We ran DFT (r2SCAN) on tetragonal AlCu2Ta [No. 123] (lattice parameters set to TaRh2Al values) and found that its density of states within about 0.2 eV of the Fermi energy is 0.467 states/eV per atom.
We ran optB86b-vdW on cubic W5Ti3 [No. 229] and found that its density of states within about 0.2 eV of the Fermi energy is 1.284 states/eV per atom.
When LaCuAl2Ga [I4mm] (+3% biaxial strain in the (001) plane, other dimensions held) is calculated with rMS-RPBEl, the density of states within about 0.2 eV of the Fermi energy is 0.302 states/eV per atom, the strain-induced change in total energy is 17.99 meV/atom and the avg. in-plane stress (+ = tension) is 4.778 GPa.
We ran DFT (PBEsol) on hexagonal TiHfSi [No. 189] and found that its density of states within about 0.2 eV of the Fermi energy is 0.521 states/eV per atom, its isotropic shear modulus μ (Hill approximation) is 94.37 GPa, its Hill Young's modulus E_H is 234.8 GPa, its c11 is 281.7 GPa, its c12 is 80.37 GPa and its c13 is 111.8 GPa.
We ran MS2 on tetragonal AlCu2Pd [No. 123] and found that its density of states within about 0.2 eV of the Fermi energy is 0.395 states/eV per atom and its Fermi-surface average of v_F is 6.585 10⁵ m/s.
When L21 Co2TiGe is calculated with mTASK, the density of states within about 0.2 eV of the Fermi energy is 0.179 states/eV per atom, the Fermi-surface average of v_F is 4.810 10⁵ m/s, the spin polarization near the Fermi level is 99.50 % and the largest on-site spin moment is 1.306 Bohr magnetons.
When rhombohedral V5Si [No. 166] (lattice parameters set to Ti5Si values) is calculated with HISS (remark: doubtful: a control may not isolate what it is meant to, or may not be quite as described), the density of states within about 0.2 eV of the Fermi energy is 1.137 states/eV per atom.
We ran DFT (r2SCAN) on hexagonal AgLi3Te [No. 176] and found that its density of states within about 0.2 eV of the Fermi energy is 0.276 states/eV per atom.
We ran vdW-DF3-opt2 on YPt5Al2 [I4/mmm] and found that its density of states within about 0.2 eV of the Fermi energy is 0.224 states/eV per atom.
When cubic AlCu2 [No. 225] is calculated with MS2, the density of states within about 0.2 eV of the Fermi energy is 0.384 states/eV per atom and the Fermi-surface average of v_F is 11.24 10⁵ m/s.
When tetragonal Zn2RhSc [No. 139] (lattice parameters set to ScRhCu2 values) is calculated with DFT (PBEsol), the density of states within about 0.2 eV of the Fermi energy is 0.265 states/eV per atom, the Fermi-surface average of v_F is 7.605 10⁵ m/s, the unscreened plasma energy averaged over polarisation directions is 5.572 eV, the ab-plane unscreened plasma frequency is 5.919 eV, the c-axis Drude plasma frequency is 4.804 eV and the bulk resistivity × MFP, directional mean is 12.71 10⁻¹⁶ Ω m².
When cubic AgNi3N [No. 221] is calculated with TM, the density of states within about 0.2 eV of the Fermi energy is 0.910 states/eV per atom, the spin polarization near the Fermi level is -23.98 % and the largest on-site spin moment is 0.240 Bohr magnetons.
We ran DFT (PBEsol) on MoPt2 [Immm] (-1.5% uniaxial strain along [100]) and found that its density of states within about 0.2 eV of the Fermi energy is 0.605 states/eV per atom, its Fermi-surface average of v_F is 5.393 10⁵ m/s, its strain-induced change in total energy is 4.281 meV/atom and its σ (uniaxial, tension positive) is -6.456 GPa.
We ran r²SCAN+D3(BJ) on trigonal ReTiS3Se [No. 156] and found that its density of states within about 0.2 eV of the Fermi energy is 0.514 states/eV per atom, its spin polarization near the Fermi level is 63.88 % and its largest on-site spin moment is 0.469 Bohr magnetons.
We ran DFT (LDA) on orthorhombic La2MgNa [No. 25] and found that its density of states within about 0.2 eV of the Fermi energy is 0.915 states/eV per atom and its Fermi-surface average of v_F is 3.838 10⁵ m/s.
We ran GAM on tetragonal RuBaP [No. 129] (lattice parameters set to SrRuP values) and found that its density of states within about 0.2 eV of the Fermi energy is 0.708 states/eV per atom.
When tetragonal Zn2Ca3Na [No. 99] (lattice parameters set to SrCa3Zn2 values) is calculated with PBEsol+U, the density of states within about 0.2 eV of the Fermi energy is 0.762 states/eV per atom.
When orthorhombic GaTiSi [No. 63] (pressurized to 6 GPa) is calculated with DFT (LDA), the density of states within about 0.2 eV of the Fermi energy is 0.483 states/eV per atom.
When trigonal Ge6SiC [No. 156] ((0001) plane strained biaxially by -0.75%) is calculated with DFT (r2SCAN), the density of states within about 0.2 eV of the Fermi energy is 0.061 states/eV per atom, the strain-induced change in total energy is 1.417 meV/atom and the avg. in-plane stress (+ = tension) is -1.553 GPa.
When rhombohedral InZnAg2 [No. 160] is calculated with DFT (LDA), the density of states within about 0.2 eV of the Fermi energy is 0.324 states/eV per atom and the Fermi-surface average of v_F is 11.02 10⁵ m/s.
We ran DFT (r2SCAN) on tetragonal ZnInZr2 [No. 123] and found that its density of states within about 0.2 eV of the Fermi energy is 0.862 states/eV per atom, its Fermi-surface average of v_F is 2.799 10⁵ m/s, its unscreened plasma energy averaged over polarisation directions is 3.695 eV, its ab-plane unscreened plasma frequency is 4.149 eV, its c-axis Drude plasma frequency is 2.554 eV and its bulk resistivity × MFP, directional mean is 14.27 10⁻¹⁶ Ω m².
When cubic InFe2Sc [No. 225] is calculated with DFT (r2SCAN), the density of states within about 0.2 eV of the Fermi energy is 1.110 states/eV per atom, the Fermi-surface average of v_F is 2.336 10⁵ m/s, the spin polarization near the Fermi level is -61.24 % and the largest on-site spin moment is 2.881 Bohr magnetons.
When tetragonal Cr5Mo3 [No. 123] is calculated with DFT (LDA) (remark: doubtful), the density of states within about 0.2 eV of the Fermi energy is 0.718 states/eV per atom.
When cubic LaBa3 [No. 225] is calculated with DFT (r2SCAN), the density of states within about 0.2 eV of the Fermi energy is 1.093 states/eV per atom and the Fermi-surface average of v_F is 3.474 10⁵ m/s.
We ran r²SCAN-L on hexagonal CuSrSi [No. 194] (remark: doubtful: the average over energy may be far from the value at the Fermi level itself, and can even change the other way) and found that its density of states within about 0.2 eV of the Fermi energy is 0.717 states/eV per atom.
We ran MS0 on rhombohedral TiCaSb2 [No. 160] and found that its density of states within about 0.2 eV of the Fermi energy is 0.373 states/eV per atom and its Fermi-surface average of v_F is 4.354 10⁵ m/s.
We ran HSE12s on orthorhombic In2ZnBaGe [No. 44] and found that its density of states within about 0.2 eV of the Fermi energy is 0.212 states/eV per atom.
We ran LDA (VWN) on orthorhombic Ca2Si3 [No. 71] and found that its density of states within about 0.2 eV of the Fermi energy is 0.477 states/eV per atom.
We ran mBEEF on cubic Ni3VSe4 [No. 215] and found that its density of states within about 0.2 eV of the Fermi energy is 1.209 states/eV per atom.
We ran optB88-vdW on tetragonal Y2TeSe [No. 99] and found that its density of states within about 0.2 eV of the Fermi energy is 0.492 states/eV per atom and its Fermi-surface average of v_F is 5.188 10⁵ m/s.
We ran SCAN on orthorhombic GaAlAu4Mg2Ca2 [No. 21] (remark: doubtful) and found that its density of states within about 0.2 eV of the Fermi energy is 0.421 states/eV per atom.
We ran GAM on LaYRu2Ge2Si4 [Amm2] and found that its density of states within about 0.2 eV of the Fermi energy is 0.413 states/eV per atom.